Formula, Case, Method, Remark, ¹¹⁵In NMR quadrupolar coupling parameter C_Q [MHz], η (EFG)
amorphous InGaZnO4, "In atom (with a share of the trapped electrons; neighbours O at 2.19 and 2.36 Å; nearest metal Zn at 3.13 Å; 3.46 Å from the defect) at interstitial H (charge -1; as a hydroxyl; nearest metals Zn at 2.4 Å, Ga at 2.7 Å, In at 2.8 Å, In at 2.9 Å and Zn at 3.3 Å)", r2SCAN, "such values missed their lab check, which had only other elements; a learned potential made the glass; metals trap two of the electrons, and in HSE06 such forms are almost never as stable as charge +1; includes a lasting rearrangement of the glass", -311, 0.71